Computed values

Compound & Space group & Case & Method & Remark & Result & measured \\
\hline
Ba2PdGe & R3m & (11-20)-oriented surface, 4.5 Å film & PBEsol & - & calculated energy gap 0.00 eV & - \\
MoN & P63/mmc & - & PBEsol & - & DOS near EF (about ±0.4 eV) 0.411 states/eV per atom & - \\
YSc3In2N6 & C2 & Si substituting for N (site 1 of 3), 1 in 18 & r²SCAN+D3(BJ) & doubtful: it includes the strain energy of another functional's geometry & substitutional energy 6.00 eV & - \\
rhombohedral perovskite LAO & - & P-on-Al substitution (PAl), 12.5% P & PBEsol & doubtful & calculated largest spacing between adjacent energy levels near the Fermi level 2.106 eV & undoped LaAlO3 (perovskite, R-3c): band gap 5.6 eV \\
MgCd7S8 & P3m1 & Ag-on-Cd substitution (AgCd) (site 2 of 3), 1 in 14 & PBEsol & doubtful & net spin magnetization integrated over the cell 0.475 Bohr magnetons; largest local spin magnetic moment μ_spin 0.089 Bohr magnetons & - \\
Tl2PdClBr3 & Amm2 & - & DD-PBE0 & doubtful & calculated largest spacing between adjacent energy levels near the Fermi level 2.534 eV & - \\
ZnPS3 & P-1 & sheet, 2 layers & r²SCAN+D3(BJ) & - & valence band maximum below the vacuum level 6.59 eV & - \\
Mg4PtPdGe2 & - & (11-20) film, about 9 Å thick & r2SCAN & - & calculated energy gap 0.00 eV & - \\